Calculated properties

According to rVV10, tetragonal antiperovskite ClHLi$_{2}$O has a single-crystal elastic constant C33 of 23.62 GPa, a single-crystal elastic constant C44 of 17.00 GPa and a Poisson's ratio (Voigt–Reuss–Hill average) of 0.292.

At the GGA-PBEsol level, Na2ThAs2 (P-3m1) shows a single-crystal elastic constant C33 of 56.41 GPa, a single-crystal elastic constant C44 of 27.17 GPa, a Poisson's ratio (Voigt–Reuss–Hill average) of 0.243, a longitudinal sound velocity v$_{l}$ (polycrystalline) of 3.859 km s⁻¹, a v$_{t}$ (polycrystal) of 2.248 km s⁻¹ and a Debye temperature derived from elastic moduli of 251.2 K.

According to GGA-PBEsol, ZrMo2SiC4 (P3m1) has a single-crystal elastic constant C33 of 308.7 GPa, a single-crystal elastic constant C44 of 64.16 GPa, a Poisson's ratio (Voigt–Reuss–Hill average) of 0.339, a longitudinal sound velocity v$_{l}$ (polycrystalline) of 7.159 km s⁻¹, a v$_{t}$ (polycrystal) of 3.537 km s⁻¹ and a Debye temperature derived from elastic moduli of 507.2 K.

At the r²SCAN level, ordered Cd$_{0.5}$Hg$_{0.5}$Ge$_{0.5}$Si$_{0.5}$P$_{2}$ (I$\bar{4}$) shows a single-crystal elastic constant C33 of 108.9 GPa, a single-crystal elastic constant C44 of 56.35 GPa, a formation energy referenced to the I$\bar{4}$ phases of Cd$_{2}$GeSiP$_{4}$ and Hg$_{2}$GeSiP$_{4}$ of -0.013 meV per atom, a Poisson's ratio (Voigt–Reuss–Hill average) of 0.274, a longitudinal sound velocity v$_{l}$ (polycrystalline) of 5.148 km s⁻¹ and a v$_{t}$ (polycrystal) of 2.872 km s⁻¹.

At the GGA-PBEsol level, AuCuIn4 (P4/mmm) shows a single-crystal elastic constant C33 of 101.0 GPa, a single-crystal elastic constant C44 of 33.90 GPa, a Poisson's ratio (Voigt–Reuss–Hill average) of 0.325, a longitudinal sound velocity v$_{l}$ (polycrystalline) of 3.426 km s⁻¹, a v$_{t}$ (polycrystal) of 1.745 km s⁻¹ and a Debye temperature derived from elastic moduli of 208.1 K.

According to GGA-PBEsol, In$_{3}$Ir$_{2}$ (P$\bar{3}$m1) has a single-crystal elastic constant C33 of 280.0 GPa, a single-crystal elastic constant C44 of 48.90 GPa, a Poisson's ratio (Voigt–Reuss–Hill average) of 0.341, a longitudinal sound velocity v$_{l}$ (polycrystalline) of 4.200 km s⁻¹, a v$_{t}$ (polycrystal) of 2.065 km s⁻¹ and a Debye temperature derived from elastic moduli of 257.9 K.

According to GGA-PBEsol, RuRh2Ga3 (P-3m1) has a single-crystal elastic constant C33 of 349.1 GPa, a single-crystal elastic constant C44 of 98.07 GPa and a Poisson's ratio (Voigt–Reuss–Hill average) of 0.306.

At the GGA-PBEsol level, C$_{4}$TiVZr$_{2}$ (R3m) shows a single-crystal elastic constant C33 of 482.5 GPa, a single-crystal elastic constant C44 of 194.7 GPa, a Poisson's ratio (Voigt–Reuss–Hill average) of 0.217, a longitudinal sound velocity v$_{l}$ (polycrystalline) of 8.950 km s⁻¹, a v$_{t}$ (polycrystal) of 5.378 km s⁻¹ and a Debye temperature derived from elastic moduli of 796.7 K.

According to N12, CuHfSc (P4/nmm) has a single-crystal elastic constant C33 of 135.8 GPa, a single-crystal elastic constant C44 of 49.87 GPa, a Poisson's ratio (Voigt–Reuss–Hill average) of 0.300, a longitudinal sound velocity v$_{l}$ (polycrystalline) of 4.221 km s⁻¹, a v$_{t}$ (polycrystal) of 2.258 km s⁻¹ and a Debye temperature derived from elastic moduli of 282.7 K.

At the GGA-PBEsol level, ordered Sn$_{0.25}$Ge$_{0.75}$Se$_{0.75}$Te$_{0.25}$ (R3m) shows a single-crystal elastic constant C33 of 56.16 GPa, a single-crystal elastic constant C44 of 35.36 GPa, a Poisson's ratio (Voigt–Reuss–Hill average) of 0.238, a longitudinal sound velocity v$_{l}$ (polycrystalline) of 3.761 km s⁻¹, a v$_{t}$ (polycrystal) of 2.207 km s⁻¹ and a Debye temperature derived from elastic moduli of 252.3 K.

At the GGA-PBEsol level, Ti8Si2C3N3 (P-3m1) shows a single-crystal elastic constant C33 of 412.9 GPa, a single-crystal elastic constant C44 of 180.3 GPa and a Poisson's ratio (Voigt–Reuss–Hill average) of 0.210.

At the GGA-PBEsol level, Al$_{4}$Cu$_{3}$Ti$_{7}$ (P4mm) shows a single-crystal elastic constant C33 of 188.3 GPa, a single-crystal elastic constant C44 of 106.5 GPa and a Poisson's ratio (Voigt–Reuss–Hill average) of 0.282.

According to GGA-PBEsol, BaCu$_{2}$GaS$_{4}$ (I$\bar{4}$2m) has a single-crystal elastic constant C33 of 66.39 GPa, a single-crystal elastic constant C44 of 22.04 GPa, a Poisson's ratio (Voigt–Reuss–Hill average) of 0.344, a longitudinal sound velocity v$_{l}$ (polycrystalline) of 4.545 km s⁻¹, a v$_{t}$ (polycrystal) of 2.216 km s⁻¹ and a Debye temperature derived from elastic moduli of 271.5 K.

According to GGA-PBEsol, Al$_{2}$Ti$_{3}$W$_{3}$ (R32) has a single-crystal elastic constant C33 of 277.3 GPa, a single-crystal elastic constant C44 of 79.03 GPa, a Poisson's ratio (Voigt–Reuss–Hill average) of 0.332, a longitudinal sound velocity v$_{l}$ (polycrystalline) of 5.233 km s⁻¹, a v$_{t}$ (polycrystal) of 2.626 km s⁻¹ and a Debye temperature derived from elastic moduli of 351.9 K.

According to GGA-PBEsol, CuPt$_{3}$Y$_{2}$ (P6$_{3}$/mmc) has a single-crystal elastic constant C33 of 277.5 GPa, a single-crystal elastic constant C44 of 45.16 GPa, a Poisson's ratio (Voigt–Reuss–Hill average) of 0.315, a longitudinal sound velocity v$_{l}$ (polycrystalline) of 4.420 km s⁻¹, a v$_{t}$ (polycrystal) of 2.297 km s⁻¹ and a Debye temperature derived from elastic moduli of 293.9 K.

At the GGA-PBEsol level, CaNRhSi (P4/nmm) shows a single-crystal elastic constant C33 of 248.5 GPa, a single-crystal elastic constant C44 of 67.87 GPa, a Poisson's ratio (Voigt–Reuss–Hill average) of 0.298, a longitudinal sound velocity v$_{l}$ (polycrystalline) of 6.417 km s⁻¹, a v$_{t}$ (polycrystal) of 3.441 km s⁻¹ and a Debye temperature derived from elastic moduli of 459.7 K.

According to GGA-PBEsol, SZr$_{3}$ (I$\bar{4}$) has a single-crystal elastic constant C33 of 234.8 GPa, a single-crystal elastic constant C44 of 52.09 GPa, a Poisson's ratio (Voigt–Reuss–Hill average) of 0.302, a longitudinal sound velocity v$_{l}$ (polycrystalline) of 5.527 km s⁻¹, a v$_{t}$ (polycrystal) of 2.942 km s⁻¹ and a Debye temperature derived from elastic moduli of 368.4 K.

At the r²SCAN level, IrO$_{12}$Sc$_{6}$ (R$\bar{3}$) shows a single-crystal elastic constant C33 of 307.3 GPa, a single-crystal elastic constant C44 of 95.91 GPa, a highest spin magnetic moment among all atomic sites of 1.368 μ_B, a Poisson's ratio (Voigt–Reuss–Hill average) of 0.311, a longitudinal sound velocity v$_{l}$ (polycrystalline) of 7.442 km s⁻¹ and a v$_{t}$ (polycrystal) of 3.896 km s⁻¹.

At the HISS level, Li2PbMnCl6 (R-3) shows a single-crystal elastic constant C33 of 52.58 GPa, a single-crystal elastic constant C44 of 13.51 GPa, a highest Gamma-point phonon wavenumber of the calculated cell of 279.7 cm⁻¹, a highest spin magnetic moment among all atomic sites of 4.652 μ_B, a Poisson's ratio (Voigt–Reuss–Hill average) of 0.309 and a longitudinal sound velocity v$_{l}$ (polycrystalline) of 3.763 km s⁻¹.

According to GGA-PBEsol, CaIr$_{2}$Zn$_{4}$ (I4/mmm) has a single-crystal elastic constant C33 of 263.8 GPa, a single-crystal elastic constant C44 of 47.88 GPa, a Poisson's ratio (Voigt–Reuss–Hill average) of 0.334, a longitudinal sound velocity v$_{l}$ (polycrystalline) of 4.525 km s⁻¹, a v$_{t}$ (polycrystal) of 2.262 km s⁻¹ and a Debye temperature derived from elastic moduli of 303.7 K.

In experiments on B2Ta (P6/mmm), the Debye temperature is 452 K (calorimetric, low temperature, acoustic modes only convention, low-temperature heat capacity). According to r²SCAN, AlB2-type B$_{2}$Ta (P6/mmm) has a single-crystal elastic constant C33 of 455.8 GPa, a single-crystal elastic constant C44 of 224.2 GPa, a Poisson's ratio (Voigt–Reuss–Hill average) of 0.228, a longitudinal sound velocity v$_{l}$ (polycrystalline) of 6.966 km s⁻¹, a v$_{t}$ (polycrystal) of 4.134 km s⁻¹ and a Debye temperature derived from elastic moduli of 651.7 K.

At the GGA-PBEsol level, C$_{2}$PSnTa$_{4}$ (P$\bar{6}$m2) shows a single-crystal elastic constant C33 of 328.6 GPa, a single-crystal elastic constant C44 of 128.8 GPa, a Poisson's ratio (Voigt–Reuss–Hill average) of 0.287, a longitudinal sound velocity v$_{l}$ (polycrystalline) of 5.210 km s⁻¹, a v$_{t}$ (polycrystal) of 2.846 km s⁻¹ and a Debye temperature derived from elastic moduli of 389.0 K.

According to GGA-PBEsol, ScTi2Ru3 (P4/mmm) has a single-crystal elastic constant C33 of 366.1 GPa, a single-crystal elastic constant C44 of 76.31 GPa, a Poisson's ratio (Voigt–Reuss–Hill average) of 0.295, a longitudinal sound velocity v$_{l}$ (polycrystalline) of 6.303 km s⁻¹, a v$_{t}$ (polycrystal) of 3.397 km s⁻¹ and a Debye temperature derived from elastic moduli of 460.8 K.

At the GGA-PBEsol level, Sc2FeAl4Ge2 (I4/mmm) shows a single-crystal elastic constant C33 of 201.2 GPa, a single-crystal elastic constant C44 of 49.85 GPa, a Poisson's ratio (Voigt–Reuss–Hill average) of 0.258, a longitudinal sound velocity v$_{l}$ (polycrystalline) of 6.397 km s⁻¹, a v$_{t}$ (polycrystal) of 3.656 km s⁻¹ and a Debye temperature derived from elastic moduli of 473.1 K.